cristobalite-like germanium diselenide [I-42d, No. 122], Ta interstitial / r2SCAN+rVV10 with HSE06 band edges (remark: a lower state may be missing; a charge may not be stable; such peaks were too low in GaN) / photoluminescence peak energy for radiative recombination of a valence-band hole with the defect in charge state 0: 0.99 eV
interstitial H atom near the interface of an Al2O3 layer on Ge(001), lower Ge(001)/Al2O3 interface 2, 7.0 Å into the Ge, charge +1 bonded to 2 Ge, charge -1 bonded to 1 Ge / r2SCAN (remark: one site in one model; one charge is only metastable; the same calculation in HSE06 missed its lab check) / (+1/0) charge transition level above the Ge VBM: 0.31 eV / (0/-1) charge transition level above the Ge VBM: -0.02 eV
atomic Cl adsorbed on Ni/Si-terminated NiSi(111) precovered with 1.3 iPr-amd per nm², 1.54 nm² cell, iPr-amd: N,N'-diisopropylacetamidinate / r2SCAN+rVV10//rev-vdW-DF2 (remark: the same calculation in rev-vdW-DF2 missed its lab check on clean surfaces) / surface binding energy of the adsorbate, Eb (negative if bound): -4.03 eV
clean W(110), surface W atom (bonded to 10 W, and to C of the adsorbate; level with the adsorbate-free surface's top heavy atom; one of 2 alike) beside the adsorbed product of the step Me* → CH2* + H* (earlier: Me is adsorbed alone), at a coverage of 0.88/nm² / r2SCAN+rVV10 (remark: the product may have lower forms) / W-W bond length (min): 2.70 Å / longest W–W bond length: 3.24 Å / W–C(ads) bond length: 2.17 Å